Relaxed structures from a DFT study of F on C's site at the Si core of the Frank partial of vacancy type in SiC (P63mc)

They can include metastable forms and reference structures, such as a clean host or a free molecule. Learned potentials proposed many of the starting structures, and made any amorphous part.

The defect in the perfect supercell (C383FSi384, charge +3), relaxed in r2SCAN:
768
Lattice="15.992 -20.1532 0 15.992 20.1532 0 0 0 12.3107" pbc="T T T"
F 16.189 -18.143 0
Si 17.953 -17.568 0
C 17.77 -15.742 0
Si 15.997 -15.114 0
C 10.66 -13.224 0
C 15.989 -13.244 0
C 21.323 -13.227 0
Si 14.211 -12.586 0
Si 19.554 -12.586 0
C 8.884 -10.7 0
C 14.216 -10.703 0
C 19.546 -10.7 0
Si 10.658 -10.072 0
Si 15.992 -10.07 0
Si 21.326 -10.074 0
C 10.662 -8.188 0
C 15.992 -8.189 0
C 21.322 -8.188 0
Si 7.109 -7.56 0
Si 12.438 -7.554 0
Si 17.769 -7.554 0
Si 23.099 -7.558 0
C 7.11 -5.664 0
C 12.439 -5.663 0
C 17.769 -5.663 0
C 23.099 -5.663 0
Si 5.337 -5.048 0
Si 10.663 -5.039 0
Si 15.992 -5.037 0
Si 21.32 -5.039 0
Si 26.647 -5.047 0
C 5.334 -3.154 0
C 10.662 -3.151 0
C 15.992 -3.15 0
C 21.322 -3.151 0
C 26.652 -3.151 0
Si 3.567 -2.535 0
Si 8.889 -2.521 0
Si 14.216 -2.518 0
Si 19.543 -2.519 0
Si 24.869 -2.522 0
C 3.556 -0.631 0
C 8.885 -0.625 0
C 14.215 -0.625 0
C 19.546 -0.625 0
C 24.88 -0.624 0
C 30.186 -0.637 0
Si 5.347 -0.007 0
Si 10.666 -0.001 0
Si 15.992 -0.001 0
Si 21.319 -0.001 0
Si 26.647 -0.003 0
C 5.33 1.885 0
C 10.661 1.887 0
C 15.992 1.888 0
C 21.323 1.888 0
C 26.661 1.889 0
Si 7.121 2.521 0
Si 12.441 2.519 0
Si 17.767 2.519 0
Si 23.093 2.52 0
Si 28.411 2.543 0
C 7.107 4.413 0
C 12.438 4.413 0
C 17.769 4.413 0
C 23.099 4.414 0
C 28.428 4.422 0
Si 5.341 5.045 0
Si 10.664 5.038 0
Si 15.991 5.036 0
Si 21.317 5.038 0
Si 26.633 5.049 0
C 10.661 6.926 0
C 15.992 6.926 0
C 21.322 6.926 0
Si 8.888 7.558 0
Si 14.215 7.554 0
Si 19.543 7.555 0
Si 24.868 7.562 0
C 8.884 9.452 0
C 14.215 9.452 0
C 19.546 9.451 0
Si 10.662 10.073 0
Si 15.992 10.069 0
Si 21.322 10.073 0
C 10.66 11.963 0
C 15.992 11.964 0
C 21.324 11.963 0
Si 12.435 12.586 0
Si 17.77 12.586 0
C 12.436 14.487 0
C 17.769 14.493 0
Si 15.993 15.092 0
C 15.993 17.036 0
Si 14.171 17.573 0
Si 15.996 19.631 0
C 15.098 -15.734 1.548
Si 13.294 -15.086 1.54
C 13.325 -13.22 1.54
C 18.657 -13.224 1.538
Si 11.539 -12.585 1.54
Si 16.884 -12.588 1.54
C 11.549 -10.699 1.539
C 16.879 -10.703 1.537
C 22.211 -10.701 1.539
Si 7.994 -10.076 1.539
Si 13.325 -10.071 1.54
Si 18.659 -10.072 1.539
C 7.997 -8.189 1.539
C 13.327 -8.188 1.539
C 18.656 -8.189 1.539
C 23.987 -8.189 1.539
Si 9.773 -7.556 1.539
Si 15.103 -7.554 1.539
Si 20.434 -7.556 1.539
Si 25.763 -7.562 1.539
C 9.774 -5.663 1.539
C 15.104 -5.663 1.539
C 20.434 -5.663 1.539
C 25.764 -5.664 1.539
Si 8 -5.041 1.539
Si 13.327 -5.037 1.539
Si 18.656 -5.037 1.539
Si 23.984 -5.042 1.539
C 2.677 -3.161 1.542
C 7.998 -3.151 1.539
C 13.327 -3.15 1.539
C 18.657 -3.15 1.539
C 23.987 -3.151 1.539
C 29.311 -3.16 1.546
Si 6.227 -2.524 1.54
Si 11.552 -2.519 1.539
Si 16.88 -2.518 1.539
Si 22.206 -2.52 1.539
Si 27.527 -2.529 1.542
C 6.22 -0.626 1.539
C 11.55 -0.625 1.539
C 16.881 -0.625 1.539
C 22.212 -0.625 1.538
C 27.546 -0.625 1.539
Si 2.69 -0.017 1.536
Si 8.004 -0.002 1.539
Si 13.329 -0.001 1.539
Si 18.656 -0.001 1.539
Si 23.983 -0.002 1.539
C 2.653 1.88 1.54
C 7.996 1.887 1.539
C 13.326 1.888 1.539
C 18.657 1.888 1.539
C 23.989 1.887 1.538
C 29.326 1.876 1.524
Si 4.473 2.525 1.545
Si 9.779 2.519 1.539
Si 15.104 2.519 1.539
Si 20.431 2.519 1.539
Si 25.753 2.523 1.537
C 4.442 4.413 1.539
C 9.773 4.413 1.539
C 15.103 4.413 1.539
C 20.434 4.413 1.539
C 25.764 4.414 1.539
Si 8.002 5.04 1.54
Si 13.328 5.036 1.539
Si 18.654 5.037 1.539
Si 23.978 5.041 1.539
C 7.996 6.926 1.539
C 13.326 6.926 1.539
C 18.657 6.926 1.539
C 23.987 6.927 1.539
Si 6.225 7.561 1.54
Si 11.551 7.556 1.539
Si 16.88 7.554 1.539
Si 22.206 7.558 1.539
C 11.55 9.452 1.539
C 16.881 9.452 1.539
C 22.211 9.452 1.539
Si 7.998 10.076 1.539
Si 13.327 10.07 1.539
Si 18.657 10.071 1.539
C 13.326 11.964 1.539
C 18.658 11.964 1.539
Si 15.103 12.585 1.539
Si 20.438 12.588 1.539
C 15.103 14.493 1.539
C 20.438 14.486 1.539
Si 13.319 15.093 1.542
Si 18.666 15.093 1.542
Si 18.674 -15.094 1.554
C 0.901 -0.642 1.561
Si 29.31 -0.025 1.559
Si 16.906 17.573 1.578
Si 14.954 -17.523 1.808
C 16.001 -18.276 3.079
Si 17.784 -17.615 3.089
C 17.77 -15.733 3.079
Si 16.01 -15.086 3.103
C 10.66 -13.225 3.078
C 15.991 -13.221 3.079
C 21.323 -13.226 3.078
Si 14.211 -12.583 3.082
Si 19.553 -12.587 3.081
C 8.884 -10.701 3.078
C 14.215 -10.699 3.078
C 19.545 -10.7 3.078
Si 10.658 -10.072 3.079
Si 15.991 -10.07 3.078
Si 21.325 -10.074 3.078
C 10.662 -8.188 3.078
C 15.992 -8.188 3.077
C 21.322 -8.188 3.078
Si 7.109 -7.559 3.078
Si 12.438 -7.554 3.078
Si 17.769 -7.554 3.078
Si 23.099 -7.558 3.078
C 7.109 -5.664 3.078
C 12.439 -5.663 3.078
C 17.769 -5.663 3.078
C 23.099 -5.663 3.078
Si 5.336 -5.046 3.079
Si 10.663 -5.039 3.078
Si 15.992 -5.037 3.078
Si 21.32 -5.039 3.078
Si 26.648 -5.047 3.079
C 5.334 -3.152 3.079
C 10.662 -3.151 3.078
C 15.992 -3.15 3.078
C 21.322 -3.151 3.078
C 26.651 -3.152 3.079
Si 3.567 -2.529 3.085
Si 8.889 -2.521 3.078
Si 14.216 -2.518 3.078
Si 19.543 -2.519 3.078
Si 24.869 -2.524 3.079
C 3.552 -0.626 3.076
C 8.884 -0.625 3.078
C 14.215 -0.625 3.078
C 19.546 -0.625 3.078
C 24.877 -0.626 3.077
C 30.206 -0.632 3.081
Si 5.341 -0.006 3.079
Si 10.665 -0.001 3.078
Si 15.992 -0.001 3.078
Si 21.319 -0.001 3.078
Si 26.644 -0.009 3.081
C 5.329 1.885 3.08
C 10.661 1.887 3.078
C 15.992 1.888 3.078
C 21.323 1.887 3.077
C 26.65 1.883 3.074
Si 7.118 2.521 3.079
Si 12.441 2.519 3.078
Si 17.768 2.519 3.078
Si 23.093 2.52 3.077
Si 28.397 2.53 3.108
C 7.107 4.413 3.078
C 12.438 4.413 3.078
C 17.769 4.413 3.078
C 23.099 4.413 3.078
C 28.427 4.415 3.079
Si 5.341 5.044 3.082
Si 10.664 5.037 3.078
Si 15.991 5.036 3.078
Si 21.317 5.038 3.078
Si 26.637 5.047 3.08
C 10.661 6.926 3.078
C 15.992 6.926 3.078
C 21.322 6.926 3.078
Si 8.888 7.558 3.078
Si 14.215 7.554 3.078
Si 19.543 7.555 3.078
Si 24.869 7.561 3.078
C 8.884 9.451 3.078
C 14.215 9.451 3.078
C 19.546 9.452 3.078
Si 10.662 10.073 3.078
Si 15.992 10.07 3.078
Si 21.322 10.073 3.078
C 10.66 11.963 3.078
C 15.992 11.964 3.078
C 21.324 11.963 3.078
Si 12.436 12.587 3.079
Si 17.77 12.586 3.079
C 12.436 14.486 3.08
C 17.77 14.487 3.079
Si 15.993 15.091 3.085
C 15.989 16.992 3.088
Si 14.21 17.614 3.086
Si 15.978 20.128 3.093
C 15.104 -15.738 4.619
Si 13.32 -15.101 4.622
Si 18.67 -15.104 4.624
C 13.326 -13.225 4.617
C 18.658 -13.224 4.617
Si 11.543 -12.588 4.618
Si 16.886 -12.583 4.621
C 11.55 -10.7 4.617
C 16.88 -10.698 4.617
C 22.21 -10.701 4.617
Si 7.994 -10.076 4.617
Si 13.324 -10.07 4.617
Si 18.659 -10.07 4.617
C 7.997 -8.189 4.617
C 13.327 -8.187 4.617
C 18.657 -8.188 4.617
C 23.987 -8.189 4.617
Si 9.773 -7.556 4.617
Si 15.103 -7.553 4.617
Si 20.434 -7.555 4.617
Si 25.763 -7.561 4.617
C 9.774 -5.663 4.617
C 15.104 -5.663 4.617
C 20.434 -5.663 4.617
C 25.763 -5.664 4.617
Si 7.999 -5.041 4.617
Si 13.328 -5.037 4.617
Si 18.656 -5.037 4.617
Si 23.984 -5.042 4.617
C 2.667 -3.152 4.617
C 7.998 -3.151 4.617
C 13.327 -3.15 4.617
C 18.657 -3.15 4.617
C 23.987 -3.151 4.617
C 29.317 -3.155 4.618
Si 6.227 -2.523 4.618
Si 11.552 -2.519 4.617
Si 16.88 -2.519 4.617
Si 22.206 -2.521 4.617
Si 27.535 -2.527 4.618
C 0.888 -0.627 4.614
C 6.218 -0.626 4.617
C 11.55 -0.625 4.617
C 16.881 -0.625 4.617
C 22.211 -0.625 4.616
C 27.541 -0.627 4.617
Si 2.671 -0.004 4.618
Si 8.002 -0.002 4.617
Si 13.329 -0.001 4.617
Si 18.656 -0.001 4.617
Si 23.982 -0.003 4.617
Si 29.307 -0.011 4.625
C 2.663 1.888 4.614
C 7.994 1.887 4.617
C 13.326 1.888 4.617
C 18.658 1.888 4.617
C 23.988 1.886 4.615
C 29.318 1.886 4.619
Si 4.451 2.523 4.619
Si 9.778 2.519 4.617
Si 15.104 2.519 4.617
Si 20.431 2.519 4.617
Si 25.752 2.522 4.62
C 4.443 4.414 4.617
C 9.773 4.413 4.617
C 15.103 4.413 4.617
C 20.434 4.413 4.617
C 25.764 4.413 4.617
Si 8.002 5.04 4.617
Si 13.328 5.036 4.617
Si 18.655 5.036 4.617
Si 23.979 5.041 4.617
C 7.996 6.926 4.617
C 13.326 6.926 4.617
C 18.657 6.926 4.617
C 23.987 6.926 4.617
Si 6.224 7.561 4.617
Si 11.551 7.555 4.617
Si 16.879 7.554 4.617
Si 22.207 7.558 4.617
C 11.549 9.451 4.617
C 16.881 9.451 4.617
C 22.211 9.452 4.617
Si 7.997 10.076 4.617
Si 13.326 10.07 4.617
Si 18.657 10.071 4.617
C 13.326 11.962 4.617
C 18.658 11.963 4.617
Si 15.102 12.585 4.618
Si 20.436 12.59 4.617
C 15.101 14.486 4.619
C 20.435 14.489 4.617
Si 13.323 15.101 4.619
Si 18.662 15.104 4.619
Si 16.887 17.621 4.625
Si 15.09 -17.623 4.653
C 16.002 -18.274 6.155
Si 17.781 -17.627 6.155
C 17.77 -15.738 6.155
Si 16 -15.101 6.155
C 10.66 -13.226 6.155
C 15.992 -13.224 6.155
C 21.323 -13.226 6.155
Si 14.213 -12.585 6.155
Si 19.553 -12.587 6.155
C 8.884 -10.701 6.155
C 14.215 -10.699 6.155
C 19.546 -10.699 6.155
Si 10.658 -10.073 6.155
Si 15.991 -10.069 6.155
Si 21.325 -10.073 6.155
C 10.662 -8.188 6.155
C 15.992 -8.187 6.155
C 21.322 -8.188 6.155
Si 7.108 -7.559 6.155
Si 12.438 -7.554 6.155
Si 17.769 -7.553 6.155
Si 23.099 -7.558 6.155
C 7.108 -5.663 6.155
C 12.439 -5.662 6.155
C 17.769 -5.662 6.155
C 23.099 -5.663 6.155
Si 5.335 -5.044 6.155
Si 10.663 -5.038 6.155
Si 15.992 -5.037 6.155
Si 21.32 -5.039 6.155
Si 26.649 -5.046 6.155
C 5.332 -3.151 6.155
C 10.662 -3.15 6.155
C 15.992 -3.15 6.155
C 21.322 -3.151 6.155
C 26.652 -3.152 6.155
Si 3.561 -2.525 6.155
Si 8.889 -2.521 6.155
Si 14.216 -2.519 6.155
Si 19.543 -2.519 6.155
Si 24.87 -2.523 6.155
C 3.551 -0.624 6.155
C 8.884 -0.625 6.155
C 14.215 -0.625 6.155
C 19.546 -0.625 6.155
C 24.876 -0.626 6.155
C 30.207 -0.627 6.155
Si 5.337 -0.003 6.155
Si 10.665 -0.001 6.155
Si 15.992 -0.001 6.155
Si 21.319 -0.002 6.155
Si 26.643 -0.005 6.155
C 5.328 1.887 6.155
C 10.66 1.887 6.155
C 15.992 1.888 6.155
C 21.323 1.887 6.155
C 26.651 1.886 6.155
Si 7.114 2.52 6.155
Si 12.441 2.519 6.155
Si 17.768 2.519 6.155
Si 23.093 2.52 6.155
Si 28.413 2.524 6.155
C 7.108 4.413 6.155
C 12.438 4.413 6.155
C 17.769 4.413 6.155
C 23.099 4.413 6.155
C 28.429 4.414 6.155
Si 5.34 5.043 6.155
Si 10.664 5.037 6.155
Si 15.991 5.036 6.155
Si 21.317 5.038 6.155
Si 26.644 5.045 6.155
C 10.661 6.925 6.155
C 15.992 6.926 6.155
C 21.322 6.926 6.155
Si 8.887 7.558 6.155
Si 14.215 7.554 6.155
Si 19.544 7.555 6.155
Si 24.87 7.561 6.155
C 8.884 9.451 6.155
C 14.215 9.45 6.155
C 19.546 9.451 6.155
Si 10.662 10.073 6.155
Si 15.992 10.069 6.155
Si 21.322 10.074 6.155
C 10.66 11.963 6.155
C 15.992 11.962 6.155
C 21.323 11.964 6.155
Si 12.436 12.588 6.155
Si 17.77 12.588 6.155
C 12.436 14.487 6.155
C 17.769 14.488 6.155
Si 15.993 15.101 6.155
C 15.991 17 6.155
Si 14.213 17.622 6.155
Si 15.99 20.138 6.155
Si 15.09 -17.623 7.658
C 15.104 -15.738 7.692
Si 13.32 -15.101 7.689
Si 18.67 -15.104 7.687
C 13.326 -13.225 7.694
C 18.658 -13.224 7.694
Si 11.543 -12.588 7.693
Si 16.886 -12.583 7.69
C 11.55 -10.7 7.694
C 16.88 -10.698 7.694
C 22.211 -10.701 7.694
Si 7.994 -10.076 7.694
Si 13.324 -10.07 7.693
Si 18.659 -10.07 7.694
C 7.997 -8.189 7.694
C 13.327 -8.187 7.694
C 18.657 -8.188 7.694
C 23.987 -8.189 7.694
Si 9.773 -7.556 7.694
Si 15.103 -7.553 7.694
Si 20.434 -7.555 7.694
Si 25.763 -7.561 7.694
C 9.774 -5.663 7.694
C 15.104 -5.663 7.695
C 20.434 -5.663 7.694
C 25.763 -5.664 7.694
Si 7.999 -5.041 7.694
Si 13.328 -5.037 7.694
Si 18.656 -5.037 7.694
Si 23.984 -5.042 7.694
C 2.667 -3.152 7.693
C 7.998 -3.151 7.694
C 13.327 -3.15 7.694
C 18.657 -3.15 7.694
C 23.987 -3.151 7.694
C 29.317 -3.155 7.693
Si 6.227 -2.523 7.693
Si 11.552 -2.519 7.694
Si 16.88 -2.519 7.694
Si 22.206 -2.521 7.694
Si 27.535 -2.527 7.693
C 0.888 -0.627 7.696
C 6.218 -0.626 7.694
C 11.55 -0.625 7.694
C 16.881 -0.625 7.694
C 22.211 -0.625 7.695
C 27.541 -0.627 7.694
Si 2.671 -0.004 7.693
Si 8.002 -0.002 7.694
Si 13.329 -0.001 7.694
Si 18.656 -0.001 7.694
Si 23.982 -0.003 7.694
Si 29.307 -0.011 7.686
C 2.663 1.888 7.697
C 7.994 1.887 7.694
C 13.326 1.888 7.694
C 18.658 1.888 7.694
C 23.988 1.886 7.696
C 29.318 1.886 7.692
Si 4.451 2.523 7.692
Si 9.778 2.519 7.694
Si 15.104 2.519 7.694
Si 20.431 2.519 7.695
Si 25.752 2.522 7.691
C 4.443 4.414 7.694
C 9.773 4.413 7.694
C 15.103 4.413 7.694
C 20.434 4.413 7.694
C 25.764 4.413 7.694
Si 8.002 5.04 7.694
Si 13.328 5.036 7.694
Si 18.655 5.036 7.694
Si 23.979 5.041 7.694
C 7.996 6.926 7.694
C 13.326 6.926 7.694
C 18.657 6.926 7.694
C 23.987 6.926 7.694
Si 6.224 7.561 7.694
Si 11.551 7.555 7.694
Si 16.879 7.554 7.694
Si 22.207 7.558 7.694
C 11.549 9.451 7.694
C 16.881 9.451 7.695
C 22.211 9.452 7.694
Si 7.997 10.076 7.694
Si 13.326 10.07 7.694
Si 18.657 10.071 7.694
C 13.326 11.962 7.694
C 18.658 11.963 7.694
Si 15.102 12.585 7.693
Si 20.436 12.59 7.694
C 15.101 14.486 7.692
C 20.435 14.489 7.694
Si 13.323 15.101 7.692
Si 18.662 15.104 7.692
Si 16.887 17.621 7.686
C 16.001 -18.276 9.232
Si 17.784 -17.615 9.222
C 17.77 -15.733 9.232
Si 16.01 -15.086 9.207
C 10.66 -13.225 9.233
C 15.991 -13.221 9.232
C 21.323 -13.226 9.233
Si 14.211 -12.583 9.229
Si 19.553 -12.587 9.23
C 8.884 -10.701 9.233
C 14.215 -10.699 9.233
C 19.545 -10.7 9.233
Si 10.658 -10.072 9.232
Si 15.991 -10.07 9.233
Si 21.325 -10.074 9.233
C 10.662 -8.188 9.233
C 15.992 -8.188 9.234
C 21.322 -8.188 9.233
Si 7.109 -7.559 9.233
Si 12.438 -7.554 9.233
Si 17.769 -7.554 9.233
Si 23.099 -7.558 9.233
C 7.109 -5.664 9.233
C 12.439 -5.663 9.233
C 17.769 -5.663 9.233
C 23.099 -5.663 9.233
Si 5.336 -5.046 9.232
Si 10.663 -5.039 9.233
Si 15.992 -5.037 9.233
Si 21.32 -5.039 9.233
Si 26.648 -5.047 9.232
C 5.334 -3.152 9.232
C 10.662 -3.151 9.233
C 15.992 -3.15 9.233
C 21.322 -3.151 9.233
C 26.651 -3.152 9.232
Si 3.567 -2.529 9.226
Si 8.889 -2.521 9.233
Si 14.216 -2.518 9.233
Si 19.543 -2.519 9.233
Si 24.869 -2.524 9.232
C 3.552 -0.626 9.234
C 8.884 -0.625 9.233
C 14.215 -0.625 9.233
C 19.546 -0.625 9.233
C 24.877 -0.626 9.234
C 30.206 -0.632 9.23
Si 5.341 -0.006 9.232
Si 10.665 -0.001 9.233
Si 15.992 -0.001 9.233
Si 21.319 -0.001 9.233
Si 26.644 -0.009 9.23
C 5.329 1.885 9.231
C 10.661 1.887 9.233
C 15.992 1.888 9.233
C 21.323 1.887 9.234
C 26.651 1.883 9.237
Si 7.118 2.521 9.232
Si 12.441 2.519 9.233
Si 17.768 2.519 9.233
Si 23.093 2.52 9.234
Si 28.397 2.53 9.203
C 7.107 4.413 9.233
C 12.438 4.413 9.233
C 17.769 4.413 9.233
C 23.099 4.413 9.233
C 28.427 4.415 9.232
Si 5.341 5.044 9.229
Si 10.664 5.037 9.233
Si 15.991 5.036 9.233
Si 21.317 5.038 9.233
Si 26.637 5.047 9.231
C 10.661 6.926 9.233
C 15.992 6.926 9.233
C 21.322 6.926 9.233
Si 8.888 7.558 9.233
Si 14.215 7.554 9.233
Si 19.543 7.555 9.233
Si 24.869 7.561 9.232
C 8.884 9.451 9.233
C 14.215 9.451 9.233
C 19.546 9.452 9.233
Si 10.662 10.073 9.233
Si 15.992 10.07 9.233
Si 21.322 10.073 9.233
C 10.66 11.963 9.233
C 15.992 11.964 9.233
C 21.324 11.963 9.233
Si 12.436 12.587 9.232
Si 17.77 12.586 9.232
C 12.436 14.486 9.231
C 17.77 14.487 9.232
Si 15.993 15.091 9.226
C 15.989 16.992 9.223
Si 14.21 17.614 9.225
Si 15.978 20.129 9.218
Si 14.955 -17.523 10.503
C 0.901 -0.642 10.75
Si 16.906 17.573 10.733
C 15.098 -15.734 10.763
Si 13.294 -15.086 10.771
Si 18.674 -15.094 10.757
C 13.325 -13.22 10.771
C 18.657 -13.224 10.773
Si 11.539 -12.585 10.771
Si 16.884 -12.588 10.771
C 11.549 -10.699 10.772
C 16.879 -10.703 10.774
C 22.211 -10.701 10.772
Si 7.994 -10.076 10.772
Si 13.325 -10.071 10.771
Si 18.659 -10.072 10.772
C 7.997 -8.189 10.772
C 13.327 -8.188 10.772
C 18.656 -8.189 10.772
C 23.987 -8.189 10.772
Si 9.773 -7.556 10.772
Si 15.103 -7.554 10.772
Si 20.434 -7.556 10.772
Si 25.763 -7.562 10.772
C 9.774 -5.663 10.772
C 15.104 -5.663 10.772
C 20.434 -5.663 10.772
C 25.764 -5.664 10.772
Si 8 -5.041 10.772
Si 13.327 -5.037 10.772
Si 18.656 -5.037 10.772
Si 23.984 -5.042 10.772
C 2.677 -3.161 10.769
C 7.998 -3.151 10.772
C 13.327 -3.15 10.772
C 18.657 -3.15 10.772
C 23.987 -3.151 10.772
C 29.311 -3.16 10.764
Si 6.227 -2.524 10.771
Si 11.552 -2.519 10.772
Si 16.88 -2.518 10.772
Si 22.206 -2.52 10.772
Si 27.527 -2.529 10.769
C 6.22 -0.626 10.771
C 11.55 -0.625 10.772
C 16.881 -0.625 10.772
C 22.212 -0.625 10.772
C 27.546 -0.625 10.772
Si 2.69 -0.017 10.775
Si 8.004 -0.002 10.771
Si 13.329 -0.001 10.772
Si 18.656 -0.001 10.772
Si 23.983 -0.002 10.772
Si 29.31 -0.025 10.752
C 2.653 1.88 10.771
C 7.996 1.887 10.772
C 13.326 1.888 10.772
C 18.657 1.888 10.772
C 23.989 1.887 10.773
C 29.326 1.876 10.787
Si 4.473 2.525 10.766
Si 9.779 2.519 10.772
Si 15.104 2.519 10.772
Si 20.431 2.519 10.772
Si 25.753 2.523 10.774
C 4.442 4.413 10.772
C 9.773 4.413 10.772
C 15.103 4.413 10.772
C 20.434 4.413 10.772
C 25.764 4.414 10.772
Si 8.002 5.04 10.771
Si 13.328 5.036 10.772
Si 18.654 5.037 10.772
Si 23.978 5.041 10.772
C 7.996 6.926 10.772
C 13.326 6.926 10.772
C 18.657 6.926 10.772
C 23.987 6.927 10.772
Si 6.225 7.561 10.771
Si 11.551 7.556 10.772
Si 16.88 7.554 10.772
Si 22.206 7.558 10.772
C 11.55 9.452 10.772
C 16.881 9.452 10.772
C 22.211 9.452 10.772
Si 7.998 10.076 10.772
Si 13.327 10.07 10.772
Si 18.657 10.071 10.772
C 13.326 11.964 10.772
C 18.658 11.964 10.772
Si 15.103 12.585 10.772
Si 20.438 12.588 10.772
C 15.103 14.493 10.772
C 20.438 14.486 10.772
Si 13.319 15.093 10.769
Si 18.666 15.093 10.768
